With DFT-r2SCAN, we obtain for rhombohedral RaAl2O7B2 in #155 an electrons per atom (filled shells, Al 3p) of 0.7, a band centre from the valence band top (filled shells, Al 3p) of -3.64 eV, an electrons per atom (filled shells, B 2p) of 1.1, a band centre from the valence band top (filled shells, B 2p) of -4.65 eV, an electrons per atom (filled shells, O 2p) of 5.1 and a band centre from the valence band top (filled shells, O 2p) of -2.71 eV.
With DFT-r2SCAN, we obtain for tetragonal Sn2Ni4Sm in #140 an electrons per atom (filled shells, Sn 5p) of 3.1 and a band centre from the Fermi level (filled shells, Sn 5p) of -3.63 eV.
Calculations on triclinic In2MnF6 in #2 with r2SCAN+U yield an electrons per atom (filled shells, Mn 3d) of 5.1, a band centre from the valence band top (filled shells, Mn 3d) of -2.12 eV, an electrons per atom (filled shells, In 5s) of 0.8, a band centre from the valence band top (filled shells, In 5s) of -4.18 eV, an electrons per atom (filled shells, In 5p) of 0.8 and a band centre from the valence band top (filled shells, In 5p) of -3.95 eV.
With DFT-r2SCAN, we obtain for BaSr2Pt7B2 in R-3m an electrons per atom (filled shells, Ba 5p) of 5.9, a band centre from the Fermi level (filled shells, Ba 5p) of -13.42 eV, an electrons per atom (filled shells, Pt 5d) of 9.1, a band centre from the Fermi level (filled shells, Pt 5d) of -3.53 eV, an electrons per atom (filled shells, B 2p) of 2.6 and a band centre from the Fermi level (filled shells, B 2p) of -5.13 eV.
With DFT-r2SCAN, we obtain for orthorhombic GaInSr3Si2 in #44 an electrons per atom (filled shells, Ga 4p) of 2.6, a band centre from the Fermi level (filled shells, Ga 4p) of -2.72 eV, an electrons per atom (filled shells, Si 3p) of 3.7 and a band centre from the Fermi level (filled shells, Si 3p) of -2.00 eV.
Calculations on orthorhombic GaNiLu in #62 with DFT-r2SCAN yield an electrons per atom (filled shells, Ga 4s) of 1.1, a band centre from the Fermi level (filled shells, Ga 4s) of -6.83 eV, an electrons per atom (filled shells, Ga 4p) of 2.5 and a band centre from the Fermi level (filled shells, Ga 4p) of -2.65 eV.
With DFT-r2SCAN, we obtain for cubic InZnPdY in #216 an electrons per atom (filled shells, Y 4d) of 2.4, a band centre from the Fermi level (filled shells, Y 4d) of -2.32 eV, an electrons per atom (filled shells, Pd 4d) of 9.3, a band centre from the Fermi level (filled shells, Pd 4d) of -2.97 eV, an electrons per atom (filled shells, Zn 3d) of 9.9 and a band centre from the Fermi level (filled shells, Zn 3d) of -7.61 eV.
Calculations on rhombohedral Rh3NiNa3S8 in #166 with DFT-r2SCAN yield an electrons per atom (filled shells, Ni 3d) of 8.5, a band centre from the valence band top (filled shells, Ni 3d) of -2.66 eV, an electrons per atom (filled shells, Rh 4d) of 7.8, a band centre from the valence band top (filled shells, Rh 4d) of -2.42 eV, an electrons per atom (filled shells, S 3p) of 4.6 and a band centre from the valence band top (filled shells, S 3p) of -3.22 eV.
Calculations on tetragonal Fe5NbZr2B2 in #127 with DFT-r2SCAN yield an electrons per atom (filled shells, Zr 4d) of 3.1, a band centre from the Fermi level (filled shells, Zr 4d) of -2.46 eV, an electrons per atom (filled shells, Nb 4d) of 4.2, a band centre from the Fermi level (filled shells, Nb 4d) of -2.58 eV, an electrons per atom (filled shells, Fe 3d) of 6.9 and a band centre from the Fermi level (filled shells, Fe 3d) of -1.67 eV.
With DFT-r2SCAN, we obtain for Sc6AsO12 in R-3 an electrons per atom (filled shells, O 2p) of 4.9 and a band centre from the Fermi level (filled shells, O 2p) of -2.08 eV.
Calculations on tetragonal AuYSr in #129 with DFT-r2SCAN yield an electrons per atom (filled shells, Y 4d) of 2.3, a band centre from the Fermi level (filled shells, Y 4d) of -1.69 eV, an electrons per atom (filled shells, Au 5d) of 9.6 and a band centre from the Fermi level (filled shells, Au 5d) of -4.95 eV.
Calculations on monoclinic Cu2RhSr8 in #12 with r2SCAN+rVV10 yield an electrons per atom (filled shells, Rh 4d) of 9.2, a band centre from the Fermi level (filled shells, Rh 4d) of -1.84 eV, an electrons per atom (filled shells, Cu 3d) of 9.9 and a band centre from the Fermi level (filled shells, Cu 3d) of -2.87 eV.
Calculations on Y2Pt2Sn in Cmmm with DFT-r2SCAN yield an electrons per atom (filled shells, Y 4d) of 2.0, a band centre from the Fermi level (filled shells, Y 4d) of -2.89 eV, an electrons per atom (filled shells, Pt 5d) of 9.0, a band centre from the Fermi level (filled shells, Pt 5d) of -3.52 eV, an electrons per atom (filled shells, Sn 5s) of 1.4 and a band centre from the Fermi level (filled shells, Sn 5s) of -7.70 eV.
Calculations on triclinic C14H24CuN2O10S4 in #2 with r2SCAN+rVV10 yield an electrons per atom (filled shells, C 2p) of 2.9, a band centre from the valence band top (filled shells, C 2p) of -5.10 eV, an electrons per atom (filled shells, O 2p) of 4.9, a band centre from the valence band top (filled shells, O 2p) of -3.40 eV, an electrons per atom (filled shells, S 3p) of 2.0 and a band centre from the valence band top (filled shells, S 3p) of -5.39 eV.
With DFT-r2SCAN, we obtain for monoclinic Ti6GeC3 in #11 an electrons per atom (filled shells, C 2p) of 3.4 and a band centre from the Fermi level (filled shells, C 2p) of -3.47 eV.
Calculations on monoclinic C14H8Br2 in #4 with r2SCAN+rVV10 yield an electrons per atom (filled shells, C 2p) of 3.1, an electrons per atom (filled shells, H 1s) of 0.7, a band centre from the valence band top (filled shells, H 1s) of -6.11 eV, an electrons per atom (filled shells, Br 4p) of 5.1 and a band centre from the valence band top (filled shells, Br 4p) of -2.74 eV.
Calculations on ScMg8Pt6 in R-3 with DFT-r2SCAN yield an electrons per atom (filled shells, Sc 3d) of 1.9, a band centre from the Fermi level (filled shells, Sc 3d) of -2.89 eV, an electrons per atom (filled shells, Pt 5d) of 9.4 and a band centre from the Fermi level (filled shells, Pt 5d) of -3.27 eV.
With DFT-r2SCAN, we obtain for hexagonal calcium iridate in #182 an electrons per atom (filled shells, Ir 5d) of 6.7, a band centre from the Fermi level (filled shells, Ir 5d) of -3.97 eV, an electrons per atom (filled shells, O 2p) of 5.0 and a band centre from the Fermi level (filled shells, O 2p) of -4.34 eV.
Calculations on C17H15N2O2 in Cc with r2SCAN+rVV10 yield an electrons per atom (filled shells, C 2p) of 2.8, a band centre from the valence band top (filled shells, C 2p) of -5.90 eV, an electrons per atom (filled shells, H 1s) of 0.7, a band centre from the valence band top (filled shells, H 1s) of -7.02 eV, an electrons per atom (filled shells, O 2p) of 4.3 and a band centre from the valence band top (filled shells, O 2p) of -4.79 eV.
With r2SCAN+U, we obtain for triclinic MgCr3S3O24Se3 in #1 an electrons per atom (filled shells, O 2p) of 4.9 and a band centre from the valence band top (filled shells, O 2p) of -3.22 eV.
With r2SCAN+rVV10, we obtain for monoclinic NH7ZnP2O8 in #14 an electrons per atom (filled shells, N 2p) of 4.2, a band centre from the valence band top (filled shells, N 2p) of -6.73 eV, an electrons per atom (filled shells, H 1s) of 0.4, a band centre from the valence band top (filled shells, H 1s) of -7.06 eV, an electrons per atom (filled shells, Zn 3d) of 9.9 and a band centre from the valence band top (filled shells, Zn 3d) of -3.69 eV.
With DFT-r2SCAN, we obtain for La2O2Se in P-3m1 an electrons per atom (filled shells, La 5d) of 1.3, a band centre from the valence band top (filled shells, La 5d) of -2.58 eV, an electrons per atom (filled shells, La 4f) of 0.2, a band centre from the valence band top (filled shells, La 4f) of -1.75 eV, an electrons per atom (filled shells, O 2p) of 4.7 and a band centre from the valence band top (filled shells, O 2p) of -2.49 eV.
Calculations on monoclinic WNa2Te4O12 in #15 with DFT-r2SCAN yield an electrons per atom (filled shells, O 2p) of 5.0 and a band centre from the valence band top (filled shells, O 2p) of -2.73 eV.
With r2SCAN+U, we obtain for triclinic V4Mn3Cs3O16 in #2 an electrons per atom (filled shells, Cs 5p) of 6.0, a band centre from the valence band top (filled shells, Cs 5p) of -7.06 eV, an electrons per atom (filled shells, Mn 3d) of 4.9, a band centre from the valence band top (filled shells, Mn 3d) of -3.81 eV, an electrons per atom (filled shells, V 3d) of 2.9 and a band centre from the valence band top (filled shells, V 3d) of -4.08 eV.